Task: estimate the r2SCAN+SOC result for Re on the Ta site in C40 TaSi2 (substituted fraction x = 1/18).
Answer: electronic density of states near the Fermi level (within about 0.4 eV) 0.274 states/eV per atom

Q: What does GGA-PBEsol give for a (11-20)-oriented HgGa4P4Se surface (R3m, No. 160) (film 3.9 angstroms in thickness)?
A: The E_vac − E_CBM is 4.0 eV.

Task: estimate the GW (G0W0 from HSE06) result for a neutral H vacancy in Na2HOBr (P21/m) (30-atom cell).
Answer: calculated energy gap between occupied and unoccupied states 5.568 eV

Q: What does r²SCAN give for Ga substituting for Cd (3-fold site) in KCd4P3 (R-3m) (1 in 16)?
A: The a is 4.373 Å, the unit cell dimension c is 35.31 Å, the average bond length at the dopant site (3 nearest neighbors) is 2.488 Å and the ΔV/V (per-atom volumes) is -0.696 %.

Q: What does GGA-PBEsol give for Br on the As site in zincblende GaAs (substituted fraction x = 1/27) (remark: doubtful)?
A: The ΔE_sub is 1.0 eV.

Q: What does DFT-LDA give for an atomically thin sheet of LaH2Cl (R-3m, No. 166) (2L)?
A: The calculated smallest direct gap is 2.582 eV.

Task: estimate the r2SCAN+SOC result for a neutral Hf antisite on the Ta site (site 2 of 5) in HfTa7C8 (P2/m, No. 10) (simulation box of 32 atoms).
Answer: electronic density of states near the Fermi level (within about 0.4 eV) 0.286 states/eV per atom

Task: estimate the HSE result for a (100)-oriented BaPt2Al2 surface (P4/nmm, No. 129) (film 6.6 angstroms in thickness).
Answer: calculated Eg 0.0 eV

Task: estimate the GGA-PBEsol result for a neutral Cu vacancy (next to 6 Cu, 5 La and 1 Zn) in La3Cu8Zn (P3m1, No. 156) (simulation box of 36 atoms).
Answer: electronic density of states near the Fermi level (within about 0.4 eV) 0.581 states/eV per atom

Q: What does HSE give for a neutral Te antisite on the S site (site 2 of 5) in ordered ZnS0.625Te0.375 (Cm, No. 8) (32-atom supercell, referenced to the pure elements)?
A: The E_form is 1.0 eV.

Task: estimate the GGA-PBEsol result for a (100)-oriented LuCo2Ge2 surface (I4/mmm, No. 139) (film 7.7 angstroms in thickness).
Answer: work function φ 4.4 eV

Task: estimate the r2SCAN+D3(BJ)-ATM result for K7NbAs4 (Pmn21) (remark: doubtful: it includes the strain energy of another functional's geometry).
Answer: E_form -0.6 eV atom⁻¹

Q: What does rVV10 give for the (100) surface of B5P2AsSb2 (C2) (15.3 Å film)?
A: The ionization energy is 4.9 eV.

Task: estimate the r²SCAN result for Ge substituting for Sn (site 2 of 3) in La2Pt3AgSn4 (P-4m2) (1 in 16).
Answer: a 4.614 Å, unit cell dimension c 10.74 Å, average bond length at the dopant site (4 nearest neighbors) 2.551 Å and ΔV/V (per-atom volumes) -0.835 %

Q: What does HSE give for Rb2AlGaSe3S (P1)?
A: The E_form is -1.2 eV atom⁻¹.

Q: What does r²SCAN give for the (100) surface of V7Si (I4/mmm) (8.4 Å film)?
A: The work function φ is 4.6 eV.

Task: estimate the mBEEF result for Ca on the Sr site in SrPt2Si (P3212, No. 153) (substituted fraction x = 1/9) (remark: doubtful: it includes the strain energy of another functional's geometry).
Answer: ΔE_sub -0.1 eV

Q: What does rMS-RPBEl give for the (100) surface of Ca2Pd2Ge (C2/c) (9.4 Å film)?
A: The work function φ is 2.8 eV.

Task: estimate the HSE result for Si on the As site in rocksalt InAs (substituted fraction x = 1/16).
Answer: electronic density of states near the Fermi level (within about 0.4 eV) 0.475 states/eV per atom

Q: What does GGA-PBEsol give for a (311) surface slab of Li2O (t ≈ 14 Å, outermost Li atoms replaced with Na)?
A: The E_vac − E_CBM is 1.3 eV.

Task: estimate the r²SCAN result for a neutral Ba vacancy (9-fold site) in Ba2AlTe4 (P21/m, No. 11) (simulation box of 28 atoms) (remark: doubtful).
Answer: electronic density of states near the Fermi level (within about 0.4 eV) 0.036 states/eV per atom

Q: What does HSE12 give for a (001)-oriented Pd8AuZn2 surface (C2/m, No. 12) (film 11.8 angstroms in thickness)?
A: The work function φ is 4.7 eV.

Q: What does r²SCAN give for TlNi3O6 (C2/m, No. 12)?
A: The a is 4.856 Å, the unit-cell edge length b is 8.419 Å, the unit cell dimension c is 6.702 Å, the density is 5.953 g/cm3, the nearest-neighbor distance averaged over all atoms is 1.973 Å and the conventional unit cell angle β is 104.0 °.

Q: What does MS-B86bl give for Mg2RhAu (P4/mmm, No. 123)?
A: The electronic density of states near the Fermi level (within about 0.2 eV) is 0.272 states/eV per atom and the mean Fermi velocity ⟨vF⟩ is 6.849 10⁵ m/s.